Computed values

* Ti4CN2 in P1: DFT (r2SCAN) atomic volume 11 Å³/atom
* MgCu₄In in F-43m: r2SCAN+rVV10 DOS within ~0.4 eV of E_F 0.381 states/eV per atom
* ordered CuIn₁.₅Ga₀.₅ in P-4m2: DFT (r2SCAN) a-axis lattice constant 4.368 Å, lattice parameter c 6.169 Å
* Ca₂CrNbO₆ in P2₁/c: PBEsol+DMFT (remark: not the ground state) maximum long-time d-shell magnetic moment in the paramagnetic phase 2.896 μ_B, max. d-shell μ_inst 3.045 μ_B
* Ag₃In in P6₃/mmc: DFT (r2SCAN) a-axis lattice constant 5.944 Å, lattice parameter c 4.794 Å
* Co₂TeO₃Cl₂ in P2₁/m, nanosheet, 1L: r2SCAN+rVV10 maximum spin magnetic moment on a single atom 2.593 μ_B
* AgCrTe₂(11-20) slab in R-3m, 7.9 Å thick: DFT-PBEsol calculated energy band gap 0.0 eV
* LuScV2O8 in I-4: vdW-DF (remark: doubtful: it includes the strain energy of another functional's geometry) energy of mixing ΔE_mix (reference states: ScVO₄ and LuVO₄, both in space group I41/a) 6.809 meV/atom